Computed values

rhombohedral InTl2ScCl6 (R3), -3% uniaxial strain parallel to [1-100] | PBEsol | static ε_r: 14.2
TiO2(B), +1.5% [001]/[010] shear strain | r2SCAN | static ε_r: 29.9; vs measured: unstrained TiO2 (rutile, P42/mnm): static permittivity 173 (single crystal, along the principal crystal axis)
KClF (I4/mmm) | PBEsol | static ε_r: 8.1
monoclinic ScK2SbTe4 (P2/m) | PBEsol (remark: doubtful) | static ε_r: 22.6
rhombohedral BiCa2ScO6 (R3) | PBEsol | static ε_r: 17.2
cubic IrSrLiH6 (F-43m) | PBEsol | static ε_r: 15.1
trigonal Ag2CaS2 (P-3m1) | PBEsol (remark: doubtful) | static ε_r: 15.7
orthorhombic ordered LaBr2I0.5Cl0.5 (Amm2), +3.6% [010]/[100] shear strain | PBEsol | static ε_r: 8.8
monoclinic ordered Ba2Si0.5Ge0.5S2Se2 (Pm) | r2SCAN | static ε_r: 11.6
triclinic SnKSe2S (P-1) | r2SCAN | static ε_r: 11.2
monoclinic V2CaO6 (C2/m), +1% uniaxial deformation along [001], cell otherwise fixed | PBEsol (remark: doubtful: a control may not isolate what it is meant to, or may not be quite as described) | static ε_r: 11.2; vs measured: unstrained V2CaO6 (monoclinic, C2/m): static permittivity 10.2 (ceramic, microwave frequency, 95.5% dense)
triclinic V3NbO10 (P1) | PBEsol | static ε_r: 17.8